ZnSiCS (No. 160)
functional: LDA
remark: doubtful: it includes the strain energy of another functional's geometry
E_f: 0.26 eV atom⁻¹

SiO2, (001) film, about 9 Å thick, with Se for the outermost O
functional: GGA-PBEsol
mean nearest-neighbor separation: 1.681 Å
out-of-plane distance between the outermost atoms: 9.601 Å
distance from a substituted site to the nearest host atom in the film: 2.075 Å

ordered Si0.5Ge2.5N4 (No. 6), aluminum substitutional on germanium (site 3 of 5), 1 in 10
functional: r²SCAN
remark: doubtful: the moment doesn't fit the electron count, so bands are partly filled on this k-mesh
net spin magnetic moment per cell: 0.590 Bohr magnetons
max. atomic spin moment ms: 0.170 Bohr magnetons

ordered IrPdGe0.75Si1.25 (No. 6)
functional: GGA-PBE
remark: doubtful: it includes the strain energy of another functional's geometry
E_f: -0.55 eV atom⁻¹

EuSrSiGe3 (No. 44)
functional: r²SCAN
remark: doubtful: it includes the strain energy of another functional's geometry
SrEuGe4–SrEuSi4 mixing energy (I-4m2 endmembers as reference): 5.041 meV per atom

MgZnGe2O6 (R3)
functional: PBE0+D3(BJ)
calculated largest energy gap near the Fermi level: 5.674 eV
calculated energy gap between occupied and unoccupied states: 5.674 eV

α-Sn (Fd-3m), (110) surface, 11.6 Å film, hydrogen-capped
functional: GGA-PBEsol
IP: 4.45 eV

WTiSi4 (No. 22)
functional: GGA-PBEsol
mean density of states in a window of roughly ±0.4 eV centred on EF: 0.337 states/eV per atom

ordered Ta0.125Nb0.875N (No. 25), vanadium substitutional on niobium (site 5 of 7), 7.14% V
functional: GGA-PBEsol
lattice constant a: 2.946 Å
length of lattice vector b: 5.488 Å
cell length c: 10.20 Å
average distance from the dopant site to its 6 nearest neighbors: 2.151 Å
change in average atomic volume: -1.140 %

SnHfSe4, sheet
functional: PW91
mean density of states in a window of roughly ±0.4 eV centred on EF: 0.207 states/eV per atom

AlBN2 (No. 8), carbon substitutional on nitrogen (site 5 of 6), 1 in 18
functional: HSE06@PBE
remark: doubtful
calculated largest energy gap near the Fermi level: 1.581 eV
net spin magnetic moment per cell: 1 Bohr magnetons

ordered Hf0.5Zr0.5O2 (No. 7)
functional: PBE0
calculated largest energy gap near the Fermi level: 6.135 eV
calculated energy gap between occupied and unoccupied states: 6.135 eV